Calculations on interstitial titanium in BaTi2O5 (space group No. 62) (in the growth environment that most promotes this defect) with r²SCAN with HSE06 band edges (remark: further charges may be stable) yield a formation energy at the VBM for charge state +4 of -10.98 eV.
Calculations on a nitrogen atom occupying an oxygen lattice site in MgHf2O5 (space group No. 63) (at (0, 0.31, 0.07), Wyckoff 8f, defect E_form minimized over allowed chemical potentials) with r²SCAN with HSE06 band edges yield a formation energy at the VBM for charge state +2 of -0.16 eV, a formation energy at the VBM for charge state 0 of 2.46 eV and a formation energy at the VBM for charge state -1 of 4.53 eV.
Calculations on Fe on Sn's site in Ba2TiSnO6 (space group Fm-3m) (in the growth that favours it most) with r²SCAN with HSE06 band edges (remark: further charges may be stable) yield a formation energy at the VBM for charge state +2 of -1.89 eV, a formation energy at the VBM for charge state +1 of -0.85 eV and a formation energy at the VBM for charge state 0 of 0.71 eV.
Calculations on a samarium atom occupying a copper lattice site in 2H-CuScO2 (space group No. 194) (in the growth environment that most promotes this defect) with r²SCAN with HSE06 band edges yield a formation energy at the VBM for charge state +2 of 0.69 eV.
With r²SCAN with HSE06 band edges, we obtain for a chlorine atom occupying an oxygen lattice site in InGaO3 (space group No. 148) (in the growth environment that most promotes this defect) (remark: further charges may be stable) a formation energy at the VBM for charge state +1 of -0.93 eV.
With r²SCAN with HSE06 band edges, we obtain for a carbon atom occupying an oxygen lattice site in Hf3O3N2 (space group No. 8) (Wyckoff position 2a at (0.11, 0, 0.18), chemical potentials most favourable to the defect) (remark: further charges may be stable) a formation energy at the VBM for charge state +4 of -4.45 eV, a formation energy at the VBM for charge state +3 of -2.28 eV, a formation energy at the VBM for charge state +2 of -0.04 eV, a formation energy at the VBM for charge state -1 of 5.48 eV and a formation energy at the VBM for charge state -2 of 7.06 eV.
Calculations on an aluminum atom occupying a zinc lattice site in chalcopyrite ZnSiAs2 (in the growth environment that most promotes this defect) with r²SCAN with HSE06 band edges (remark: further charges may be stable) yield a formation energy at the VBM for charge state -1 of 3.28 eV.
Calculations on Sb on Sn's site in rutile SnO2 (space group P42/mnm) (in the growth that favours it most) with r²SCAN with HSE06 band edges (remark: further charges may be stable) yield a formation energy at the VBM for charge state 0 of 0.03 eV.